first transition state, in water, for H2O2 cleaving the Y-O bond of YCl2(H2O)-OY(OH)2(H2O) (cluster representation of Y2O3) without breaking its own O-O bond, 3 further explicit waters, etchant at 1 mol/L, a path on which the metal first binds the new group; at this point: Y-O forms by ωB97M-V/SMD//B3LYP-D4 -> WBI of the Y–O bond to the leaving group 0.43, bond order (Wiberg) of the nascent Y–O bond 0.15